PdAuTe₄ [#10], 197Au Mössbauer spectrum; r2SCAN+rVV10; gold quadrupole splitting Δ 2.27 mm/s; electric field gradient (EFG) Vzz at gold nuclei 21.0 ×10²¹ V/m²; EFG asymmetry parameter η at the Au site 0.34
Zr₆FeCu [#139]; DFT (r2SCAN); number of interstitial electrons per formula unit 0.18